Compound & Symmetry & System & Method & Remark & Result \\
\hline
Si (silicon) & Fd$\bar{3}$m, no. 227 & interstitial Hf at the 90° Shockley partial, Burgers vector 1/6⟨112⟩, line along ⟨110⟩, glide plane (111), core structure: glide set, with the double-period reconstruction, one defect per 15.4 Å of line & HSE06 on r²SCAN geometries & not checked against measurements & Fermi level above the bulk VBM at which the defect in the bulk changes between charge states +1 and 0 0.95 eV; Fermi level above the bulk VBM at which the defect in the bulk changes between charge states 0 and -1 1.10 eV \\
AlAs & F-43m & As on Al's site at the As core of the perfect 60° dislocation, Burgers vector 1/2⟨110⟩, line along ⟨110⟩, glide plane (111), core structure: glide set, with a 5/7 ring and a single period, one defect per 16.1 Å of line & HSE06 on r²SCAN geometries & not checked against measurements; includes the potential of a charged line, which depends on the cell & Fermi level above the bulk VBM at which the defect at the core changes between charge states +2 and 0 1.05 eV \\
GaSb (gallium antimonide) & F$\bar{4}$3m, no. 216 & Ga vacancy at the Ga core of the 90° Shockley partial, Burgers vector 1/6⟨112⟩, line along ⟨110⟩, glide plane (111), core structure: glide set, with the double-period reconstruction, one defect per 17.3 Å of line & r2SCAN & not checked against measurements; includes the potential of a charged line, which depends on the cell & Fermi level above the bulk VBM at which the defect at the core changes between charge states +1 and 0 0.21 eV; Fermi level above the bulk VBM at which the defect at the core changes between charge states 0 and -1 0.26 eV \\
SiC (silicon carbide) & F$\bar{4}$3m, no. 216 & interstitial Al at the Si core of the 90° Shockley partial, Burgers vector 1/6⟨112⟩, line along ⟨110⟩, glide plane (111), core structure: glide set, with the double-period reconstruction, one defect per 12.3 Å of line & r2SCAN & not checked against measurements & Fermi level above the bulk VBM at which the defect at the core changes between charge states +3 and +1 0.83 eV; Fermi level above the bulk VBM at which the defect at the core changes between charge states +1 and -1 1.68 eV \\